Calculated properties

With PBE, we obtain for PbMg5Se6 [P3m1] a formation energy of -1.1 eV per atom.

With LDA, we obtain for SnPbSc2O6 [R-3] a formation energy of -2.6 eV per atom.

With PET-OMat-S (machine-learned potential), we obtain for CuZrSi2 [P4/nmm] a formation energy of -0.5 eV per atom.

With r2SCAN, we obtain for Hg2TeS [R-3m] (remark: doubtful) a formation energy of 0.0 eV per atom.

With LDA, we obtain for Sn2CdO3 [P4/nmm] a formation energy of -1.3 eV per atom.

Calculations on AlBN2 [Pmma] with LDA yield a formation energy of -1.1 eV per atom.

With PET-OMat-S (machine-learned potential), we obtain for Ag3Cu3Sn2 [Amm2] a formation energy of 0.0 eV per atom.

Calculations on VNb2Mg2O8 [C2/c] with PBE+U yield a formation energy of -3.0 eV per atom.